compound  case  method  shortest O–Ir bond length between adsorbate and surface [Å]  largest C-H bond length inside the adsorbate [Å]  length of the C–O bond in the adsorbed state [Å]  length of the O–H bond in the adsorbed state [Å]
CH3OH adsorbed on Ir(211) precovered with 12.8 F per nm²  1.09 nm² cell  rev-vdW-DF2  2.06  1.10  1.48  1.01